First-principles data

At the r²SCAN level, K$_4$NiO$_4$ (#12) shows a mean distance from the K site to its first shell of neighbours of 2.716 Å.